Calculated properties

| Compound | Symmetry | System | Theory | Remark | Result | experiment |
|---|---|---|---|---|---|---|
| Bi₂SbTe₃ | P3̄m1 | - | r²SCAN+rVV10 | - | average volume per atom 34.2 Å³ per atom | - |
| GdBi11Ge12Te36 | P3 | - | r²SCAN+rVV10 | the magnetic order is undecided | net spin moment 0.12 μ_B/atom | - |
| BaFe4Sb12 | Im-3 | - | r²SCAN | - | enthalpy of formation -0.12 eV atom⁻¹ | - |
| LaNiRhGa₂ | P4/nmm | - | r²SCAN | - | average volume per atom 17.9 Å³ per atom | - |
| Sr₃TaAs₃O | Pnma | - | the study of doping limits (r²SCAN+rVV10, against HSE06's band edges) | - | n-type Fermi-level limit below E_C -0.50 eV; p-type Fermi-level pinning energy above the valence-band maximum -0.34 eV | - |
| Y₃ScO₆ | Ia3̄ | - | r²SCAN | - | modulus of rigidity 69 GPa; Young's modulus (Y) 181 GPa | - |
| BaGeN₂ | I4̄2d | - | the study of doping limits (r²SCAN, against HSE06's band edges) | - | p-type Fermi-level pinning energy above the valence-band maximum 0.55 eV; n-type Fermi-level limit below E_C 1.96 eV; lesser of the p-type doping limit above E_V and the n-type doping limit below E_C 0.55 eV | - |
| Ac2NiPdIn | Pmc21 | - | r²SCAN | - | enthalpy of formation -0.59 eV atom⁻¹ | - |
| Lu2IrAl3 | P63/mmc | - | r²SCAN | - | enthalpy of formation -0.85 eV atom⁻¹ | - |
| cobalt(II) sulfate | Cmcm | - | r²SCAN+U | - | maximum atomic magnetic moment μ_max 2.62 μ_B; magnetisation μ_0M 0.00 T; energy change from FM to the most stable non-FM ordering -7 meV per magnetic atom | ordered moment 3.3 μB (α, for Co, 4.2 K) |
| Sr₂PaN₃ | C2/m | (101̄) facet | r²SCAN | - | valence band maximum below the vacuum level 2.79 eV | - |
| CsPt₂Te₃ | R3̄m | - | HSE06 | - | computed band gap 1.11 eV | - |